Simulation summary

Task: estimate the HSE06 result for a pair made of a substitutional Zn impurity at the Al site and the H interstitial (Zn_{Al}–Hᵢ) in alpha-alumina (R3̄c) (net spin 0 μB at charge 0 and 1 μB at charge -1, in a metastable form at charge -1) (remark: one charge is never the lowest (negative U); one vibration describes it poorly; from an extrapolated curve; such values missed their lab check).
Answer: S (q = -1, from the q = 0 geometry) 67

Q: What does r2SCAN+rVV10 + harmonic transition-state theory on rescaled r2SCAN geometries and vibrations give for interstitial O (Oᵢ) diffusion in diniobium nitride (P3̄1m) (in the fastest direction, within the (001) plane, under 1 bar each of H2O and H2, as if the solution stayed dilute and no compound formed) (remark: not checked against measurements; beyond the dilute limit, so only a formal value)?
A: The log10 permeability in atoms/(m·s) at 100 °C is 3.4, the log10 permeability in atoms/(m·s) at 400 °C is 10.9 and the log10 permeability in atoms/(m·s) at 800 °C is 14.5.

Task: estimate the rev-vdW-DF2 result for the elementary reaction ZrF₄(ads) + AlI₂(ads) → AlFI₂(ads) + ZrF₃(ads) on the Al-terminated (110) surface of ZrAl₃ (D0_23) (remark: this method puts whole depositions too far uphill).
Answer: reaction energy with each species adsorbed separately 0.54 eV

Task: estimate the G0W0@ωB97X-D3(BJ)//ωB97X-D3(BJ) result for gaseous RuHCl2 (name: dichlorohydridoruthenium) (remark: not checked against measurements).
Answer: ionization energy of occupied level 1, counted from the highest, degenerate levels grouped 10.2 eV, ionization energy of occupied level 2, counted from the highest, degenerate levels grouped 10.5 eV, ionization energy of occupied level 3, counted from the highest, degenerate levels grouped 11.0 eV, ionization energy of occupied level 4, counted from the highest, degenerate levels grouped 11.6 eV, ionization energy of occupied level 5, counted from the highest, degenerate levels grouped 11.7 eV and ionization energy of occupied level 6, counted from the highest, degenerate levels grouped 12.3 eV

Task: estimate the r2SCAN+rVV10 result for one triplet O2 molecule in amorphous Na2Si2O5 (at one cell's bottleneck, centred 0.59 Å from the nearest atom of the undisturbed glass, closest contact O to O 2.21 Å, at the transition state) (remark: a learned potential made the glass; bonds of the glass change; the search can miss sites where the gas takes an electron or reacts; a lower path may be missing).
Answer: molecular Bader charge -0.25 e, spin population on the molecule normalised to that of the free molecule 0.89, molecular bond length 1.251 Å, displacement of the most displaced atom of the amorphous host 1.96 Å and glass-network distortion energy ΔE_dist 1.11 eV

Q: What does r2SCAN+rVV10 give for a bilayer of BiTeBr (Te-Bi-Br from the bottom) in AbC BcA stacking (sites lettered from the bottom, anions in capitals) (remark: not checked against measurements)?
A: The valence band edge Ev relative to the upper vacuum level (at fractional position 0.24 along the line from Γ to K) is -6.753 eV, the share of the VBM partial charge density in layer 1 from the bottom is 4 %, the share of the VBM partial charge density in layer 2 from the bottom is 96 %, the E_CBM at Γ w.r.t. the vacuum above the top surface is -5.530 eV, the layer 1 character of the conduction-band minimum (bottom layer = 1) is 93 % and the layer 2 character of the conduction-band minimum (bottom layer = 1) is 7 %.

Task: estimate the PBEsol + non-self-consistent spin-orbit coupling on rescaled r2SCAN geometries result for a free-standing 2.95 nm thick (001) film of niobium arsenide (I4₁md) (20 atomic layers, unlike faces with the top one Nb-terminated, with 8.3 N atoms/nm² adsorbed in an ordered layer on the top face, 300 K, current along the less conductive in-plane <100> axis) (remark: not checked against measurements).
Answer: ballistic electrical conductance per unit transverse length 7.47 G₀/nm, ballistic electrical conductance divided by cross-section area 0.198 ×10¹⁵ S/m², ballistic conductance per area normalized to the bulk value 4.27 and bulk-normalized conductivity (CRTA, same τ as bulk) 3.77

Task: estimate the r2SCAN+rVV10 result for Ru(C5H5)2 adsorbed on the clean Ni(111) surface (coverage 1.20 per nm², reacted: split into RuC5H5 (on Ni) and C5H5 (on Ni), 5 Ru-C bonds opened) (remark: this method missed its lab check; other products may be lower).
Answer: energy change on reactive adsorption of the gas-phase molecule (negative if exothermic) -1.93 eV